Simulation summary

## intermetallic Ta2WRu (space group Fm-3m), neutral antisite Ru on the W sublattice, 32-atom simulation cell
N12 results
mean density of states in a window of roughly ±0.4 eV centred on E_F: 0.519 states/eV per atom

## calcium cobalt antimonide (CaCoSb2), slab model of the (101) surface, thickness ≈ 8 Å, indices referred to the ordered cell
TASK results
net spin moment: 0.3 μB/atom

## yttrium cobalt silicide (YCo2Si2) (space group I4/mmm), (100) facet, thickness t = 3.8 Å
PBEsol+DMFT results
max. long-lived d moment (PM state): 0.288 μB
largest instantaneous d-shell magnetic moment: 1.402 μB
quasiparticle mass enhancement factor m*/m_b: 1.360

## Ca8BiSb5 (space group I-4)
MS-PBEl results
mean density of states in a window of roughly ±0.4 eV centred on E_F: 0.591 states/eV per atom

## Ca4Ag2BiSbS8 (space group C2/m)
PET-OMAD-S (machine-learned potential) results
ΔH_f: -1.2 eV per atom

## intermetallic HfNiZn11 (space group P-1), neutral Zn vacancy defect (next to 1 Hf, 1 Ni and 12 Zn), 26-atom simulation cell
HISS results
mean density of states in a window of roughly ±0.4 eV centred on E_F: 0.267 states/eV per atom

## Ca4MgTe5 (space group R-3m), (11-20) surface, 4.4 Å film
TASK results
conduction band minimum below the vacuum level: 1.4 eV

## AsP3, Te incorporated on the As sublattice in a sheet, on 1 of 12 sublattice sites
HSE12s results
remark: doubtful
valence band maximum below the vacuum level: 5.5 eV

## nickel aluminum phosphide (NiAlP) (space group F-43m)
PBEsol results
compression modulus: 147 GPa

## intermetallic NiAl4 (space group I4/mmm), neutral antisite Ni on the Al sublattice (13-fold site), 45-site supercell, μ_Al at the Al-rich limit
OFR2 results
remark: doubtful: it includes the strain energy of another functional's geometry
defect formation energy: 1.0 eV

## sodium magnesium antimonide (NaMgSb) (space group P4/nmm), (001) facet, thickness t = 7.6 Å
LDA results
surface formation energy: 0.3 J/m2

## intermetallic Ni6Au2Cu2In5 (space group P3m1), Co incorporated on the Ni sublattice (site 2 of 6), on 1 of 18 sublattice sites
SevenNet-0 (machine-learned potential) results
substitutional energy: 0.6 eV

## Ge5Te6 (space group C2/m), Sb substituting for Ge (site 2 of 3), 1 in 15
r2SCAN+rVV10 results
substitutional energy: -0.2 eV

## TlCoCl3 (space group P63/mmc), (10-10) surface, 11.7 Å film
r2SCAN results
remark: doubtful: the run may have ended in a false, metastable or unconverged electronic or spin state
conduction band minimum below the vacuum level: 5.4 eV

## intermetallic VFe4Ga3 (space group I4/mmm), neutral Ga vacancy defect (site 2 of 2), 32-atom simulation cell
PBEsol results
mean outward relaxation of the nearest neighbours around the defect: -0.129 Å
max. displacement of host atoms: 0.224 Å

## intermetallic Ru2Co3Cu5 (space group P-6m2), Pt incorporated on the Ru sublattice, 16.7% Pt doping
PBEsol+DMFT results
max. long-lived d moment (PM state): 0.688 μB
largest instantaneous d-shell magnetic moment: 1.601 μB

## intermetallic CoCuAl2 (space group Fm-3m), neutral antisite Al on the Co sublattice, relative to the pure elements, supercell of 32 atoms
r2SCAN results
defect formation energy: 1.3 eV

## TiGeO4 (space group C2/m)
r2SCAN+D3(BJ) results
volume per atom: 11 Å3/atom

## platinum telluride (PtTe5) (space group Cmmm), (100) facet, thickness t = 4.1 Å
MS-B86bl results
remark: doubtful
mean density of states in a window of roughly ±0.2 eV centred on E_F: 0.621 states/eV per atom

## intermetallic NbRhNi (space group Amm2), Ti incorporated on the Nb sublattice (next to 2 Nb, 4 Ni and 6 Rh), 8.33% Ti doping
optPBE-vdW results
mean density of states in a window of roughly ±0.4 eV centred on E_F: 0.744 states/eV per atom

## indium selenide (In3Se4) (space group R-3m), Na incorporated on the In sublattice (6-fold site), on 1 of 12 sublattice sites
HSE06+D3(BJ) results
mean density of states in a window of roughly ±0.4 eV centred on E_F: 0.087 states/eV per atom

## intermetallic BaGa (space group I4/mmm)
r2SCAN results
ΔH_f: -0.5 eV per atom

## hafnium tantalum boride (HfTaB4) (space group P6/mmm), (11-20) facet, thickness t = 9.3 Å
r2SCAN+SOC results
calculated band-gap energy: 0.0 eV

## Na2HgF4 (space group C2/m), (010) surface, 8.5 Å film
BEEF-vdW results
conduction band minimum below the vacuum level: 4.3 eV